DFT results

1. Li<sub>2</sub>CeLuF<sub>8</sub> (space group I-4): r2SCAN+U total magnetic moment per atom 0.08 μB per atom
2. Sr<sub>5</sub>MnFe<sub>4</sub>O<sub>10</sub> (space group Fmmm): r2SCAN+U total magnetic moment per atom 0.20 μB per atom
3. La<sub>3</sub>Fe<sub>7</sub>Ga<sub>2</sub> (space group R-3m): r2SCAN total magnetic moment per atom 0.00 μB per atom
4. ZrTi<sub>2</sub>Bi (space group Cmcm): r2SCAN total magnetic moment per atom 0.00 μB per atom
5. Y<sub>2</sub>Ru<sub>3</sub>Ge (space group R-3m): r2SCAN total magnetic moment per atom 0.34 μB per atom
6. Rb<sub>2</sub>Cu<sub>3</sub>PdF<sub>12</sub> (space group R-3m): r2SCAN total magnetic moment per atom 0.00 μB per atom
7. La<sub>2</sub>FeRhSi<sub>4</sub> (space group Amm2): r2SCAN total magnetic moment per atom 0.00 μB per atom
8. La<sub>3</sub>RhGe (space group Pnma): r2SCAN total magnetic moment per atom 0.16 μB per atom
9. Li<sub>3</sub>Ce<sub>3</sub>NpS<sub>8</sub> (space group R-3m): r2SCAN total magnetic moment per atom 0.40 μB per atom
10. Ti<sub>9</sub>Zn<sub>2</sub>Al (space group P4/mmm): r2SCAN total magnetic moment per atom 0.00 μB per atom
11. Ag<sub>3</sub>AlF<sub>8</sub> (space group P1): r2SCAN total magnetic moment per atom 0.00 μB per atom
12. Ag<sub>3</sub>Cu<sub>2</sub>F<sub>7</sub> (space group I4/mmm): r2SCAN total magnetic moment per atom 0.00 μB per atom
13. Ce<sub>3</sub>CBi (space group Pm-3m): r2SCAN total magnetic moment per atom 0.64 μB per atom
14. CsCrP<sub>2</sub>TeS<sub>6</sub> (space group C2): r2SCAN+rVV10 total magnetic moment per atom 0.00 μB per atom
15. Cu<sub>3</sub>TaNbO<sub>8</sub> (space group P1): r2SCAN+U total magnetic moment per atom 0.00 μB per atom
16. PbBi<sub>2</sub>NiO<sub>6</sub> (space group R3): r2SCAN+U total magnetic moment per atom 0.00 μB per atom
17. CsCrSnSe<sub>4</sub> (space group Pm): r2SCAN+rVV10 total magnetic moment per atom 0.00 μB per atom
18. K<sub>2</sub>YbCuCl<sub>6</sub> (space group Fm-3m): r2SCAN+rVV10 total magnetic moment per atom 0.10 μB per atom
19. Ra2La3Cu2AmO10 (space group Amm2): r2SCAN+U total magnetic moment per atom 0.22 μB per atom
20. Cr3PdB3 (space group Cmcm): r2SCAN total magnetic moment per atom 0.00 μB per atom
21. AgBiCuF<sub>6</sub> (space group C2/c): r2SCAN+U total magnetic moment per atom 0.00 μB per atom
22. Ca<sub>3</sub>Cu<sub>2</sub>O<sub>4</sub>F<sub>2</sub> (space group I4/mmm): r2SCAN+U total magnetic moment per atom 0.00 μB per atom
23. SrAg2ZnF8 (space group P-1): r2SCAN total magnetic moment per atom 0.00 μB per atom
24. MoICl3 (space group Cc): r2SCAN+U+rVV10 total magnetic moment per atom 0.40 μB per atom
25. Mo<sub>2</sub>Ni<sub>3</sub>Pt<sub>3</sub> (space group Immm): r2SCAN total magnetic moment per atom 0.14 μB per atom
26. K4U3ZrSe8 (space group R-3m): r2SCAN+rVV10 total magnetic moment per atom 0.00 μB per atom
27. ordered Sc<sub>3</sub>In<sub>1.5</sub>Ga<sub>0.5</sub> (space group P2<sub>1</sub>/m): r2SCAN total magnetic moment per atom 0.27 μB per atom
28. Li6MnV3(PO4)6 (space group P1): r2SCAN+U total magnetic moment per atom 0.25 μB per atom
29. KLi6WO6 (space group R-3m): r2SCAN+U total magnetic moment per atom 0.07 μB per atom
30. BaFe<sub>2</sub>I<sub>8</sub> (space group C2/m): r2SCAN+U+rVV10 total magnetic moment per atom 0.00 μB per atom
31. Ca<sub>3</sub>Co<sub>4</sub>Ga<sub>2</sub> (space group C2/m): r2SCAN total magnetic moment per atom 0.47 μB per atom
32. MgCrTiS<sub>4</sub> (space group Imma): r2SCAN total magnetic moment per atom 0.57 μB per atom